DFT results

I adsorbed on clean Rh(100), coverage 0.9 nm⁻² (1.15 nm² cell) was studied in rev-vdW-DF2//r²SCAN+rVV10 (remark: r2SCAN+rVV10 missed its lab check on level shifts), where its work function (WF) equals 5.06 eV and its modification-induced work function change, ΔΦ equals -0.31 eV.